With RPBE ΔSCF on r²SCAN+rVV10 geometries, we obtain for a surface Rh atom (bonded to H and 9 Rh, and to C and Co of the adsorbate; 0.1 Å above the adsorbate-free surface's top heavy atom) beside reacted dicobalt hexacarbonyl tert-butylacetylene (split into C10H10Co2O4 (on Rh) and 2 × CO (on Rh)) on clean (111) surface of rhodium (adsorbed at a surface density of 1.01 × 10¹⁴ per cm²) (remark: its lab check passed, but had no case like this; other products may be lower) a core-level Rh 3d5/2 binding energy (from the Fermi level, calibrated to one measured line) of 307.07 eV and a core-level Rh 3d5/2 binding-energy shift (relative to the substrate's own line) of -0.15 eV.